{"formula": "La2 Mg1 O6 Ru1", "sg": "R-3", "xc": "DFT-r2SCAN", "Curie temp. [K]": 39, "mean-field ordering temperature [K]": 50, "paramagnetic Curie temperature θp [K]": 50, "energy width of the spin-wave spectrum [meV]": 18, "Dsw [meV Å²]": 62, "micromagnetic exchange constant [pJ/m]": 0.40}
{"formula": "Ag6 La1 Zn6", "sg": "Immm", "xc": "DFT-r2SCAN", "worst-axis resistivity scaling figure of merit ρ0 × λ [×10⁻¹⁶ Ω m²]": 14.5}
{"formula": "In7GaO12", "sg": "C2/c", "xc": "DFT-r2SCAN", "bulk modulus B [GPa]": 172}
{"formula": "Au1 C2 Cs1", "sg": "P4/mmm", "xc": "r2SCAN shifted to the HSE06 gap", "computed absorption threshold measured from the band-gap energy [eV]": 0.00, "direct-transition absorption onset at α = 10 × 10⁴ cm⁻¹ [eV]": 3.05, "direct absorption coefficient at 589 nm [per μm]": 0.00, "ideal PCE at 0.5 μm absorber thickness (direct transitions only) [%]": 7.3}